Simulation summary

Experimentally, RuO2 (tetragonal, P42/mnm) has a work function of 5.2 eV. Calculations on the (100) surface of RuO₂ (ruthenium oxide) (No. 136) (6.7 Å film) with AM05 yield a work function φ of 5.6 eV.
Calculations on the (010) surface of YScInN3 (Imm2) (4.7 Å film) with DFT-PBE yield an IP of 3.8 eV.
Calculations on CaLa (No. 221) with DFT-PBEsol yield a length of lattice vector a of 4.218 Å, a density of 3.960 g/cc, an average nearest-neighbour interatomic distance of 3.653 Å and an average distance between La and its 8 nearest neighbours of 3.653 Å.
Calculations on the (110) surface of zinc-blende InSb (F-43m) (4.7 Å film) with revPBE (remark: doubtful: it includes the strain energy of another functional's geometry) yield a surface energy per unit area of 0.2 J m-2.
Calculations on HfZr3CN3 (Amm2) with DFT-PBE yield a volume per atom of 12 Å³/atom.
Calculations on the (112̄0) surface of Cd₂HgS₂Se (No. 156) (4.3 Å film) with HSE06@PBE yield an IP of 6.4 eV.
Calculations on the (010) surface of TiIrO₄ (No. 65) (9.8 Å film) with PET-OMAD-S (machine-learned potential) yield a surface energy per unit area of 0.9 J m-2.
Calculations on MnFeNi₂ (No. 47) with DFT-PBE yield a magnetization M of 1.9 μB/atom.
As measured, Al0.5In0.5N (alloy, wurtzite, P63mc) has an optical gap of 2.56 eV (film, sputtered on sapphire, degenerate n-type 10^20-10^21 cm-3, Burstein-Moss shifted). Calculations on the (110) surface of AlInN2 (P4/mmm) (8.8 Å film) with HSE06@PBE yield a computed lowest direct bandgap of 2.649 eV.
With HSE06@PBE, we obtain for the (0001) surface of 2H-elemental silicon (15.9 Å film, hydrogen-capped) an EA of 3.6 eV.
Calculations on a nanosheet of Sb₄Ga₂Se₆Te₃ (No. 8) (2 layers) with PBE+D3(BJ) yield a computed band-gap energy of 0.3 eV.
With DFT (LDA), we obtain for the (100) surface of IrNiGaBi (No. 31) (3.9 Å film) (remark: doubtful: it includes the strain energy of another functional's geometry) a surface energy per unit area of 1.2 J m-2.
With PET-OMAD-S+D3(BJ) (machine-learned potential), we obtain for In₂AlAs₂Sb (No. 44) a volume per atom of 27 Å³/atom.
Calculations on WMo₃S₄Te₄ (No. 156) with rVV10 yield a computed electronic gap between occupied and empty levels of 0.000 eV.
With DFT-PBE, we obtain for a (0001) surface slab of WSi₂ (tungsten silicide) (about 9 Å thick, with Ta for the outermost W) an electronic DOS in a window of about ±0.2 eV centered on the Fermi energy of 0.679 states/eV per atom.
As measured, HgS (phase not stated) has an ionisation energy of 5.9 eV (photoelectric threshold). With r²SCAN+D4, we obtain for the (10-10) surface of wurtzite HgS (P63mc) (7.2 Å film) an IP of 5.7 eV.
Experimentally, bulk Sr2MgWO6 (I4/m) has an optical gap of 3.6 eV (onset of absorption, approximate). With DFT (LDA), we obtain for the (100) surface of Sr₂MgWO₆ (strontium magnesium tungstate) (No. 87) (5.6 Å film) a computed band-gap energy of 2.6 eV.
Calculations on ZnHg₃Cd₄Te₈ (No. 5) with PET-OMat-S (machine-learned potential) yield a Voigt–Reuss–Hill shear modulus of 14.11 GPa, a Young's modulus E in the Hill approximation of 37.25 GPa, a highest Γ-point phonon frequency of the simulation cell of 153.0 cm-1, a mixing enthalpy with respect to I4̄2d ZnCdTe₂ and I4̄2d HgCdTe₂ of 3.531 meV/atom, a Poisson's ratio (Voigt–Reuss–Hill average) of 0.320 and a v_L (polycrystal) of 2.927 km s⁻¹.
With SevenNet-l3i5 (machine-learned potential), we obtain for the (112̄0) surface of CuTiO₂ (No. 166) (7.3 Å film) a surface energy per unit area of 0.9 J m-2.
Calculations on a neutral Pd vacancy in PdSe2 (Pa-3) (24-atom cell) with DFT-PBE yield a mean outward relaxation of the nearest neighbours around the defect of 0.040 Å and a largest displacement magnitude among host-lattice atoms of 0.070 Å.
Experimentally, KH (Fm-3m) has a = 5.7 Å (B1) and a density of 1.43 g/cm³ (B1). Calculations on NaCl-type potassium hydride with DFT-PBEsol yield a length of lattice vector a of 5.604 Å, a density of 1.514 g/cc, an average nearest-neighbour interatomic distance of 2.802 Å and a min. internuclear distance of 2.802 Å.
Calculations on HfTiGeSi₃ (No. 5) with MACE-MPA-0 (machine-learned potential) yield a ΔH_f of -0.4 eV per atom.
Calculations on a nanosheet of HfSSe (No. 160) (4 layers) with PBE+D3(BJ) yield an average nearest-neighbour interatomic distance of 2.598 Å, a thickness t measured between outermost atomic centres of 21.88 Å and an average spacing between neighboring layers of 6.209 Å.
With DFT-PBE, we obtain for the (100) surface of Nb₂GeSe (No. 44) (3.4 Å film) an average nearest-neighbour interatomic distance of 2.578 Å, a slab thickness between the outermost nuclei of 4.708 Å and a min. internuclear distance of 2.520 Å.